Simulation summary

HSE06 hybrid DFT gives a Si dangling bond (backed by three N) with added F near the interface of Si3N4 on GaN(1-100) (4.5 Å into the amorphous Si3N4 from interface 1) (remark: one site in one model; shallow levels aren't counted; a lower structure may be missing) a q (E_VBM ≤ EF ≤ E_CBM, GaN) of 0.00 e.
HSE06 hybrid DFT gives near-interfacial oxygen vacancy in the HfO2/GaN(0001) system (HfO2/GaN interface #1 (Ga-polar, (0001)), 3.3 Å on the amorphous HfO2 side, bonded to 4 Hf) (remark: one site in one model; shallow levels aren't counted; the defect moves or rebonds away from this site; a lower structure may be missing) a q (E_VBM ≤ EF ≤ E_CBM, GaN) of 2 e.
HSE06 hybrid DFT gives C on N's site with added H near the interface of pseudomorphic Al0.25Ga0.75N on GaN(0001) (3.6 Å into the Al0.25Ga0.75N from interface 1, the Ga face, (0001), of GaN against Al0.25Ga0.75N) (remark: one site in one model; shallow levels aren't counted) a q (E_VBM ≤ EF ≤ E_CBM, GaN) of 0.00 e.